DFT results

crystal & symmetry & method & remark & maximum zone-center phonon frequency (no LO-TO splitting) [cm-1] \\
\hline
monoclinic Fe3Co2Ni & P2/m, #10 & MEAM (force field) & without LO-TO splitting & 304 \\